{"formula": "LiCaLuF6", "sg": "P3, #143", "xc": "PBEsol+D3(BJ)", "calculated band gap [eV]": 7.6}
{"formula": "Cs4CdSc2Cl12", "sg": "R-3m", "case": "+1.12% shear strain between [11-20] and [1-100]", "xc": "HSE06 hybrid DFT", "mean NN distance [Å]": 2.744, "distance from cesium to the closest atom in its first coordination shell [Å]": 3.552, "longest Cs bond length in the first coordination shell [Å]": 3.977}
{"formula": "La2GeCl2", "sg": "R-3m, #166", "xc": "PBEsol+D3(BJ)", "calculated band gap [eV]": 0.3}
{"formula": "TlGeTe3", "sg": "P21/m", "case": "at 1.5 GPa", "xc": "DFT (PBEsol)", "remark": "doubtful: the cells may differ in a second way, such as a distortion that only some of them made, so their differences needn't come from the stated change", "V/N [Å³/atom]": 28}
{"formula": "Ag3CuIn2", "sg": "Amm2, #38", "xc": "r2SCAN meta-GGA", "density of electronic states g(E) within roughly 0.2 eV on either side of the Fermi level [states/eV per atom]": 0.251}
{"formula": "LaGeNbO6", "sg": "P-31c, #163", "xc": "MS2", "remark": "doubtful: it includes the strain energy of another functional's geometry", "formation energy [eV atom⁻¹]": -2.7}
{"formula": "HfNbMn2", "sg": "P4/mmm", "xc": "SevenNet-0 (machine-learned potential)", "V/N [Å³/atom]": 15}
{"formula": "NaLiCuF6", "sg": "P312, #149", "xc": "r2SCAN meta-GGA", "magnetic moment per atom [Bohr magnetons per atom]": 0.1}
{"formula": "CF4", "sg": "Cmc21", "xc": "r2SCAN+rVV10", "calculated band gap [eV]": 10.2}
{"formula": "FePdCu2", "sg": "I-4m2", "xc": "DFT (PBEsol)", "density of electronic states g(E) within roughly 0.2 eV on either side of the Fermi level [states/eV per atom]": 0.830, "mean Fermi speed [10⁵ m/s]": 2.865, "spin polarisation near the Fermi level [%]": -65.08, "largest local magnetic moment (spin contribution) [μ_B]": 2.907, "magnetocrystalline anisotropy per atom (positive favours an easy axis over an easy plane) [meV/atom]": -0.014, "uniaxial magnetocrystalline anisotropy constant Ku (positive for easy axis) [MJ/m³]": -0.176}
{"formula": "RbMgSb", "sg": "P4/nmm, #129", "xc": "DD-r2SCANH", "calculated direct band gap [eV]": 2.100}
{"formula": "LuCdSn2", "sg": "P4/nmm, #129", "xc": "DFT (PBEsol)", "remark": "without LO-TO splitting", "highest optical phonon frequency at Γ [cm-1]": 151}